First-principles data

According to DFT-PBE, Ni4GeSi3 (space group Pm) has an a of 5.206 Å, a lattice parameter b of 3.412 Å and a lattice parameter c of 5.673 Å.

According to DFT-PBEsol, Ge3C (space group P-4m2) has an a of 3.600 Å, a lattice parameter c of 5.232 Å, a crystallographic density Dx of 5.632 g/cc, a mean distance to the closest neighbouring atom of 2.164 Å and a mean separation ⟨d⟩ between germanium and its 2 closest neighbors of 2.187 Å.